Relaxed structures from a DFT study of these cases:
- butanethiol adsorbed on hydroxylated monoclinic HfO2(-111), with 2.3 terminal OH and 2.3 bridging OH per nm²
- the reaction BuSH → SBu* + H* (by S-H scission; BuSH = butanethiol) on hydroxylated monoclinic HfO2(-111), with 2.3 terminal OH and 2.3 bridging OH per nm²
- the reaction OH* + BuSH → SBu* + H2O (BuSH = butanethiol) on hydroxylated monoclinic HfO2(-111), with 2.3 terminal OH and 2.3 bridging OH per nm²

They can include metastable forms and reference structures, such as a clean host or a free molecule. Learned potentials proposed many of the starting structures, and made any amorphous part.

A slab (C4H22Hf36O78S), relaxed in r2SCAN+rVV10 with the first 45 atoms held:
141
Lattice="11.8704 0 0 -4.9449 11.0328 0 0 0 32.5" pbc="T T F"
H 5.751 0.775 6.004
H 0.148 4.439 6
H 6.411 8.122 6.001
O 6.536 0.742 6.556
O 0.933 4.409 6.553
O 7.196 8.091 6.554
H 7.313 2.317 6.789
H 1.708 5.995 6.787
H -3.897 9.674 6.787
O 7.827 3.063 7.194
O 2.221 6.74 7.193
O -3.384 10.418 7.194
O 10.59 0.437 7.717
O 4.985 4.115 7.717
O -0.62 7.793 7.717
O 4.18 0.523 7.891
O -1.425 4.201 7.891
O 4.84 7.878 7.891
O 1.743 1.992 8.309
Hf 9.5 2.307 8.263
O 8.008 5.67 8.308
Hf 3.895 5.984 8.263
O 2.403 9.348 8.307
Hf -1.71 9.662 8.263
Hf 6.26 0.164 8.485
O 8.253 0.694 8.528
Hf 3.756 2.563 8.468
Hf 0.655 3.841 8.484
O 2.648 4.372 8.528
Hf -1.849 6.241 8.467
Hf 6.92 7.519 8.484
O -2.957 8.05 8.527
Hf 4.416 9.918 8.467
Hf 0.508 0.409 8.787
Hf 6.774 4.087 8.787
Hf 1.168 7.764 8.787
O 5.817 2.116 9.188
O 0.213 5.793 9.187
O 6.478 9.47 9.187
O -0.556 2.245 9.378
O 5.71 5.923 9.378
O 0.104 9.6 9.378
O 8.502 3.201 9.728
O 2.897 6.879 9.728
O -2.708 10.556 9.728
O 3.708 2.773 10.434
O -1.904 6.459 10.433
O 4.362 10.138 10.441
O 6.627 0.145 10.805
O 1.011 3.831 10.775
O 7.274 7.521 10.798
O 0.207 0.298 10.949
O 6.472 3.976 10.941
O 0.861 7.657 10.938
Hf 5.507 1.975 11.298
Hf -0.114 5.654 11.291
Hf 6.124 9.349 11.325
Hf -0.265 2.283 11.541
Hf 5.997 5.965 11.538
Hf 0.394 9.639 11.549
O 4.226 0.418 11.595
O -1.39 4.095 11.579
O 4.872 7.759 11.581
O 9.64 1.675 11.718
Hf 8.513 3.49 11.749
O 4.027 5.359 11.688
O -1.592 9.042 11.681
Hf -2.691 10.865 11.741
Hf 2.901 7.169 11.752
Hf 8.391 0.095 12.037
Hf 2.758 3.801 11.977
Hf -2.849 7.473 11.98
O 1.78 1.808 12.339
O 8.033 5.479 12.338
O 2.414 9.142 12.368
O 7.245 1.946 12.523
O 1.621 5.624 12.498
O -3.97 9.314 12.542
O 4.558 3.001 12.848
O -1.068 6.675 12.852
O 5.173 10.254 12.906
O -0.236 2.65 13.546
O 6.022 6.296 13.57
O 0.354 9.899 13.585
O 8.79 3.573 13.907
O 3.198 7.166 13.906
O -2.365 10.906 13.898
O 2.448 3.684 14.078
O -3.199 7.345 14.097
O 3.074 11.008 14.134
Hf 1.47 1.713 14.484
Hf 7.754 5.37 14.481
Hf 2.123 9.033 14.502
Hf -3.607 9.343 14.706
O 0.216 0.141 14.755
O 5.591 1.399 14.768
Hf 7.598 1.937 14.809
Hf 4.494 3.214 14.808
O 0.001 5.099 14.77
Hf 1.986 5.61 14.816
Hf -1.113 6.897 14.814
Hf -1.256 3.495 15.021
O 6.512 3.782 15.028
Hf 4.997 7.156 15.044
O 0.899 7.461 15.022
O 6.346 8.741 15.007
Hf 5.137 10.596 14.993
Hf -0.599 10.84 15.057
O 9.673 1.634 15.312
O 4.08 5.259 15.441
O -1.611 8.902 15.416
O 3.895 8.943 15.518
O 3.258 1.682 15.567
O -2.344 5.353 15.572
O 0.408 2.701 16.08
O 6.641 6.284 16.141
O 1.071 10.071 16.109
H 0.929 3.432 16.506
H 1.596 10.831 16.488
O 7.376 1.3 16.722
O 1.717 4.978 16.733
H 6.385 5.556 16.718
O -3.591 9.954 16.83
H 8.184 1.123 17.224
H -4.501 10.287 17.211
H 2.506 4.943 17.279
H -3.115 9.445 17.493
H 5.388 8.344 17.586
S 5.531 10.751 17.61
H 3.028 9.438 17.771
H 3.406 6.984 17.922
H 1.094 7.897 18.155
C 5.078 9.119 18.298
C 3.592 9.009 18.601
C 3.127 7.573 18.81
C 1.621 7.482 19.019
H 1.29 6.451 19.148
H 5.669 8.959 19.203
H 3.357 9.612 19.484
H 3.661 7.12 19.653
H 1.322 8.052 19.901

A slab (H12Hf36O78), relaxed in r2SCAN+rVV10 with the first 45 atoms held:
126
Lattice="11.8704 0 0 -4.9449 11.0328 0 0 0 32.5" pbc="T T F"
H 5.751 0.775 6.004
H 0.148 4.439 6
H 6.411 8.122 6.001
O 6.536 0.742 6.556
O 0.933 4.409 6.553
O 7.196 8.091 6.554
H 7.313 2.317 6.789
H 1.708 5.995 6.787
H -3.897 9.674 6.787
O 7.827 3.063 7.194
O 2.221 6.74 7.193
O -3.384 10.418 7.194
O 10.59 0.437 7.717
O 4.985 4.115 7.717
O -0.62 7.793 7.717
O 4.18 0.523 7.891
O -1.425 4.201 7.891
O 4.84 7.878 7.891
O 1.743 1.992 8.309
Hf 9.5 2.307 8.263
O 8.008 5.67 8.308
Hf 3.895 5.984 8.263
O 2.403 9.348 8.307
Hf -1.71 9.662 8.263
Hf 6.26 0.164 8.485
O 8.253 0.694 8.528
Hf 3.756 2.563 8.468
Hf 0.655 3.841 8.484
O 2.648 4.372 8.528
Hf -1.849 6.241 8.467
Hf 6.92 7.519 8.484
O -2.957 8.05 8.527
Hf 4.416 9.918 8.467
Hf 0.508 0.409 8.787
Hf 6.774 4.087 8.787
Hf 1.168 7.764 8.787
O 5.817 2.115 9.188
O 0.213 5.793 9.187
O 6.478 9.47 9.187
O -0.555 2.245 9.378
O 5.71 5.923 9.378
O 0.105 9.6 9.378
O 8.502 3.201 9.729
O 2.897 6.879 9.728
O -2.708 10.556 9.728
O 3.704 2.775 10.434
O -1.905 6.463 10.437
O 4.362 10.13 10.432
O 6.617 0.146 10.788
O 1.011 3.831 10.784
O 7.278 7.5 10.786
O 0.204 0.301 10.943
O 6.476 3.981 10.94
O 0.864 7.656 10.939
Hf 5.493 1.976 11.296
Hf -0.118 5.659 11.294
Hf 6.157 9.328 11.293
Hf -0.262 2.281 11.545
Hf 6 5.96 11.543
O 4.224 0.415 11.607
O -1.386 4.092 11.59
O 4.883 7.764 11.593
Hf 0.391 9.634 11.552
O 9.635 1.674 11.705
Hf 8.515 3.492 11.749
O 4.027 5.362 11.689
O -1.582 9.038 11.691
Hf 2.906 7.173 11.751
Hf -2.702 10.849 11.755
Hf 8.361 0.11 11.988
Hf 2.757 3.802 11.984
Hf -2.854 7.484 12.007
O 1.779 1.799 12.351
O 8.043 5.474 12.357
O 2.428 9.145 12.36
O 7.238 1.951 12.503
O 1.63 5.633 12.504
O -3.974 9.304 12.496
O 4.56 3.007 12.845
O -1.067 6.673 12.855
O 5.182 10.292 12.856
O -0.253 2.608 13.56
O 6.021 6.277 13.575
O 0.393 9.918 13.582
O 8.806 3.533 13.918
O 3.221 7.195 13.921
O -2.38 10.886 13.924
O 2.447 3.676 14.082
O -3.192 7.346 14.131
O 3.088 11.02 14.087
Hf 1.481 1.697 14.5
Hf 7.767 5.365 14.491
Hf 2.134 9.039 14.513
O 0.205 0.142 14.792
O 5.605 1.396 14.754
Hf 7.6 1.929 14.804
Hf 4.504 3.21 14.806
O 0.009 5.073 14.77
Hf 1.997 5.607 14.817
Hf -1.101 6.885 14.817
Hf 5.16 10.57 14.809
O 6.304 8.753 14.908
Hf -3.586 9.343 14.856
Hf -1.246 3.472 15.039
O 6.521 3.781 15.024
Hf 5.008 7.162 15.036
O 0.922 7.449 14.997
Hf -0.594 10.825 15.056
O 9.674 1.57 15.395
O 4.08 5.256 15.437
O -1.498 8.878 15.366
O 3.276 1.68 15.565
O -2.336 5.324 15.579
O 3.917 9.014 15.567
O 0.424 2.699 16.096
O 6.645 6.304 16.134
O 1.09 10.069 16.11
H 0.941 3.439 16.51
H 1.606 10.816 16.51
O 7.324 1.359 16.74
O 1.716 5.005 16.741
H 6.41 5.596 16.743
O -3.61 9.732 16.798
H 8.119 1.306 17.276
H 2.505 4.962 17.287
H -2.949 9.349 17.376

A slab (C4H20Hf36O77S), relaxed in r2SCAN+rVV10 with the first 45 atoms held:
138
Lattice="11.8704 0 0 -4.9449 11.0328 0 0 0 32.5" pbc="T T F"
H 5.751 0.775 6.004
H 0.148 4.439 6
H 6.411 8.122 6.001
O 6.536 0.742 6.556
O 0.933 4.409 6.553
O 7.196 8.091 6.554
H 7.313 2.317 6.789
H 1.708 5.995 6.787
H -3.897 9.674 6.787
O 7.827 3.063 7.194
O 2.221 6.74 7.193
O -3.384 10.418 7.194
O 10.59 0.437 7.717
O 4.985 4.115 7.717
O -0.62 7.793 7.717
O 4.18 0.523 7.891
O -1.425 4.201 7.891
O 4.84 7.878 7.891
O 1.743 1.992 8.309
Hf 9.5 2.307 8.263
O 8.008 5.67 8.308
Hf 3.895 5.984 8.263
O 2.403 9.348 8.307
Hf -1.71 9.662 8.263
Hf 6.26 0.164 8.485
O 8.253 0.694 8.528
Hf 3.756 2.563 8.468
Hf 0.655 3.841 8.484
O 2.648 4.372 8.528
Hf -1.849 6.241 8.467
Hf 6.92 7.519 8.484
O -2.957 8.05 8.527
Hf 4.416 9.918 8.467
Hf 0.508 0.409 8.787
Hf 6.774 4.087 8.787
Hf 1.168 7.764 8.787
O 5.817 2.115 9.188
O 0.213 5.793 9.187
O 6.478 9.47 9.187
O -0.555 2.245 9.378
O 5.71 5.923 9.378
O 0.105 9.6 9.378
O 8.502 3.201 9.729
O 2.897 6.879 9.728
O -2.708 10.556 9.728
O 3.695 2.771 10.431
O -1.901 6.43 10.432
O 4.359 10.113 10.44
O 6.614 0.14 10.794
O 1.008 3.83 10.785
O 7.271 7.523 10.803
O 0.205 0.29 10.939
O 6.465 3.981 10.946
O 0.861 7.654 10.939
Hf 5.495 1.988 11.291
Hf -0.099 5.648 11.298
Hf 6.134 9.333 11.287
Hf -0.27 2.276 11.544
O 4.228 0.411 11.595
O -1.375 4.086 11.623
Hf 5.992 5.966 11.608
O 4.878 7.772 11.619
Hf 0.385 9.625 11.554
O 9.627 1.667 11.673
Hf 8.51 3.49 11.75
O 4.027 5.365 11.702
O -1.607 9.037 11.671
Hf -2.682 10.88 11.727
Hf 2.909 7.172 11.769
Hf 8.356 0.117 11.992
Hf 2.754 3.803 11.99
Hf -2.836 7.442 11.963
O 1.763 1.805 12.332
O 8.046 5.464 12.335
O 2.41 9.149 12.367
O 7.234 1.953 12.491
O 1.639 5.635 12.505
O -3.981 9.315 12.541
O 4.534 2.99 12.836
O -1.048 6.683 12.842
O 5.233 10.33 12.878
O -0.299 2.495 13.576
O 6.028 6.277 13.627
O 0.316 9.836 13.598
O 8.801 3.507 13.915
O -2.386 10.908 13.865
O 3.188 7.223 13.973
O 8.014 0 14.057
O 2.386 3.639 14.074
O -3.168 7.326 14.059
Hf 1.476 1.704 14.505
Hf 7.717 5.338 14.496
Hf 2.112 9.032 14.512
Hf -3.616 9.308 14.599
O 5.585 1.35 14.721
O -0.017 5.062 14.69
Hf 7.576 1.911 14.803
Hf 4.481 3.197 14.799
Hf 2.002 5.604 14.845
Hf -1.119 6.86 14.809
Hf 5.171 10.609 14.835
O 0.292 0.092 15.023
Hf -1.257 3.47 15.031
O 6.504 3.733 14.99
O 0.863 7.451 15.028
O 6.347 8.781 15.051
Hf -0.621 10.825 15.063
Hf 4.953 7.192 15.228
O 4.076 5.164 15.26
O 9.656 1.562 15.43
O -1.756 8.963 15.493
O 3.924 9.119 15.491
O 3.254 1.642 15.581
O -2.333 5.32 15.563
O 0.413 2.712 16.087
O 6.778 6.315 16.079
O 1.049 10.056 16.111
H 0.934 3.453 16.512
H 1.562 10.81 16.512
O 7.276 1.316 16.727
O 1.658 4.943 16.715
H 6.668 6 16.981
H 8.058 1.289 17.285
H 2.32 5.186 17.377
H 5.677 9.383 17.457
S 4.097 6.886 17.599
H 11.554 0.674 17.877
H 3.194 9.092 17.887
C 3.958 8.517 18.414
H 9.189 0.159 18.541
C 5.259 9.303 18.47
C 11.281 0.521 18.925
H 6.006 8.747 19.047
C 5.081 10.701 19.054
H 0.258 0.044 19.425
H 11.147 1.508 19.372
H 3.593 8.323 19.425
H 4.779 10.624 20.103

A slab (C4H20Hf36O77S), relaxed in r2SCAN+rVV10 with the first 45 atoms held:
138
Lattice="11.8704 0 0 -4.9449 11.0328 0 0 0 32.5" pbc="T T F"
H 5.751 0.775 6.004
H 0.148 4.439 6
H 6.411 8.122 6.001
O 6.536 0.742 6.556
O 0.933 4.409 6.553
O 7.196 8.091 6.554
H 7.313 2.317 6.789
H 1.708 5.995 6.787
H -3.897 9.674 6.787
O 7.827 3.063 7.194
O 2.221 6.74 7.193
O -3.384 10.418 7.194
O 10.59 0.437 7.717
O 4.985 4.115 7.717
O -0.62 7.793 7.717
O 4.18 0.523 7.891
O -1.425 4.201 7.891
O 4.84 7.878 7.891
O 1.743 1.992 8.309
Hf 9.5 2.307 8.263
O 8.008 5.67 8.308
Hf 3.895 5.984 8.263
O 2.403 9.348 8.307
Hf -1.71 9.662 8.263
Hf 6.26 0.164 8.485
O 8.253 0.694 8.528
Hf 3.756 2.563 8.468
Hf 0.655 3.841 8.484
O 2.648 4.372 8.528
Hf -1.849 6.241 8.467
Hf 6.92 7.519 8.484
O -2.957 8.05 8.527
Hf 4.416 9.918 8.467
Hf 0.508 0.409 8.787
Hf 6.774 4.087 8.787
Hf 1.168 7.764 8.787
O 5.817 2.115 9.188
O 0.213 5.793 9.187
O 6.478 9.47 9.187
O -0.555 2.245 9.378
O 5.71 5.923 9.378
O 0.105 9.6 9.378
O 8.502 3.201 9.729
O 2.897 6.879 9.728
O -2.708 10.556 9.728
O 3.706 2.78 10.428
O -1.911 6.451 10.433
O 4.372 10.135 10.441
O 6.621 0.143 10.799
O 1.008 3.836 10.774
O 7.283 7.521 10.802
O 0.203 0.292 10.949
O 6.469 3.978 10.937
O 0.861 7.661 10.945
Hf 5.498 1.976 11.293
Hf -0.112 5.653 11.282
Hf 6.151 9.335 11.296
Hf -0.267 2.282 11.54
Hf 5.997 5.962 11.546
O 4.222 0.416 11.572
O -1.388 4.084 11.587
O 4.882 7.768 11.574
Hf 0.382 9.641 11.593
O 9.636 1.659 11.711
O 4.033 5.37 11.7
O -1.598 9.037 11.696
Hf -2.686 10.87 11.743
Hf 8.512 3.48 11.753
Hf 2.902 7.186 11.755
Hf 8.355 0.102 12.004
Hf 2.759 3.81 11.967
Hf -2.849 7.466 12
O 1.774 1.82 12.323
O 8.024 5.455 12.351
O 2.425 9.153 12.364
O 7.234 1.944 12.509
O 1.629 5.641 12.492
O -3.972 9.321 12.56
O 4.55 2.995 12.834
O -1.079 6.643 12.834
O 5.194 10.254 12.895
O -0.259 2.59 13.557
O 6.019 6.326 13.584
O 0.381 9.933 13.613
O 8.812 3.513 13.919
O 3.218 7.211 13.916
O -2.346 10.953 13.881
O 2.445 3.697 14.055
O -3.232 7.314 14.101
O 3.092 11.024 14.1
Hf 1.496 1.724 14.474
Hf 7.757 5.349 14.493
Hf 2.098 9.055 14.515
O 0.014 5.048 14.749
Hf -3.546 9.365 14.721
O 0.238 0.144 14.804
O 5.577 1.4 14.801
Hf 7.574 1.916 14.818
Hf 4.505 3.232 14.793
Hf 2 5.619 14.8
Hf -1.104 6.846 14.786
Hf 5.171 10.579 14.845
Hf -1.251 3.461 15.034
O 6.509 3.78 14.955
O 0.911 7.436 14.999
Hf 5.011 7.163 15.064
O -1.519 8.819 15.138
O 6.39 8.795 15.148
Hf -0.665 10.852 15.183
O 9.683 1.557 15.413
O 4.08 5.292 15.418
O 3.935 9.009 15.547
O 3.258 1.764 15.565
O -2.346 5.315 15.58
O 0.428 2.706 16.091
O 6.661 6.27 16.141
O 1.089 10.059 16.122
H 0.949 3.463 16.48
H 1.597 10.799 16.54
O 1.728 4.976 16.719
H 7.181 6.86 16.696
O 7.314 1.36 16.75
S -2.534 10.144 17.058
H 11.575 0.529 17.224
H 8.091 1.318 17.315
H 2.521 4.936 17.259
H 1.949 1.383 17.683
C 1.653 0.414 18.089
H 9.73 1.96 18.088
C 0.141 0.339 18.21
H 6.759 10.368 18.525
H 0.101 2.34 18.979
H 2.115 0.311 19.074
C 9.974 1.564 19.079
H 9.447 0.613 19.203
C -0.39 1.384 19.187
H 9.586 2.261 19.824
H -0.111 1.106 20.209

A slab (C4H20Hf36O77S), relaxed in r2SCAN+rVV10 with the first 45 atoms held:
138
Lattice="11.8704 0 0 -4.9449 11.0328 0 0 0 32.5" pbc="T T F"
H 5.751 0.775 6.004
H 0.148 4.439 6
H 6.411 8.122 6.001
O 6.536 0.742 6.556
O 0.933 4.409 6.553
O 7.196 8.091 6.554
H 7.313 2.317 6.789
H 1.708 5.995 6.787
H -3.897 9.674 6.787
O 7.827 3.063 7.194
O 2.221 6.74 7.193
O -3.384 10.418 7.194
O 10.59 0.437 7.717
O 4.985 4.115 7.717
O -0.62 7.793 7.717
O 4.18 0.523 7.891
O -1.425 4.201 7.891
O 4.84 7.878 7.891
O 1.743 1.992 8.309
Hf 9.5 2.307 8.263
O 8.008 5.67 8.308
Hf 3.895 5.984 8.263
O 2.403 9.348 8.307
Hf -1.71 9.662 8.263
Hf 6.26 0.164 8.485
O 8.253 0.694 8.528
Hf 3.756 2.563 8.468
Hf 0.655 3.841 8.484
O 2.648 4.372 8.528
Hf -1.849 6.241 8.467
Hf 6.92 7.519 8.484
O -2.957 8.05 8.527
Hf 4.416 9.918 8.467
Hf 0.508 0.409 8.787
Hf 6.774 4.087 8.787
Hf 1.168 7.764 8.787
O 5.817 2.116 9.188
O 0.213 5.793 9.187
O 6.478 9.47 9.187
O -0.556 2.245 9.378
O 5.71 5.923 9.378
O 0.104 9.6 9.378
O 8.502 3.201 9.728
O 2.897 6.879 9.728
O -2.708 10.556 9.728
O 3.706 2.779 10.429
O -1.91 6.45 10.432
O 4.37 10.133 10.441
O 6.621 0.143 10.798
O 1.008 3.835 10.776
O 7.282 7.518 10.8
O 0.203 0.294 10.946
O 6.469 3.977 10.938
O 0.863 7.662 10.945
Hf 5.497 1.975 11.293
Hf -0.111 5.652 11.283
Hf 6.151 9.336 11.296
Hf -0.268 2.281 11.54
Hf 5.997 5.961 11.546
O 4.221 0.415 11.572
O -1.388 4.084 11.59
O 4.883 7.769 11.58
Hf 0.383 9.642 11.592
O 9.634 1.66 11.705
O 4.033 5.368 11.699
O -1.596 9.037 11.697
Hf -2.688 10.869 11.742
Hf 8.511 3.48 11.752
Hf 2.903 7.186 11.755
Hf 8.356 0.104 12.005
Hf 2.76 3.808 11.969
Hf -2.848 7.466 11.997
O 1.772 1.817 12.326
O 8.026 5.456 12.351
O 2.425 9.154 12.368
O 7.232 1.943 12.509
O 1.632 5.64 12.492
O -3.972 9.32 12.547
O 4.549 2.991 12.838
O -1.077 6.645 12.83
O 5.199 10.266 12.893
O -0.266 2.577 13.558
O 6.018 6.315 13.583
O 0.387 9.951 13.614
O 8.81 3.511 13.919
O 3.22 7.213 13.917
O -2.353 10.947 13.884
O 2.443 3.693 14.057
O -3.226 7.312 14.1
O 3.095 11.027 14.103
Hf 1.492 1.72 14.477
Hf 7.756 5.347 14.492
Hf 2.1 9.057 14.518
O 0.014 5.048 14.739
Hf -3.543 9.353 14.721
O 0.242 0.139 14.844
O 5.577 1.398 14.814
Hf 7.574 1.918 14.822
Hf 4.501 3.228 14.798
Hf 2.002 5.619 14.797
Hf -1.101 6.845 14.783
Hf 5.174 10.581 14.847
Hf -1.253 3.462 15.034
O 6.506 3.78 14.954
O 0.914 7.438 14.993
Hf 5.012 7.162 15.06
O -1.499 8.823 15.131
O 6.382 8.782 15.104
Hf -0.668 10.849 15.18
O 9.684 1.559 15.423
O 4.078 5.286 15.415
O 3.251 1.751 15.567
O -2.345 5.314 15.578
O 3.934 9.013 15.553
O 0.428 2.722 16.088
O 6.662 6.274 16.14
O 1.082 10.059 16.131
H 0.949 3.48 16.477
H 1.589 10.794 16.553
O 1.722 4.991 16.717
H 7.184 6.86 16.699
O 7.328 1.384 16.761
S -2.623 10.062 17.06
H 8.124 1.337 17.298
H 2.512 4.945 17.261
H 6.406 10.221 17.313
H 1.158 1.119 17.44
C 1.257 0.185 17.99
H 10.66 1.419 18.154
H 4.052 10.518 18.21
C 6.811 10.617 18.256
C 10.766 0.579 18.849
H 1.766 0.401 18.933
H 6.908 9.742 18.91
C 4.465 10.97 19.118
H 8.683 0.659 19.495
H 11.173 0.994 19.777
H 4.549 10.171 19.858
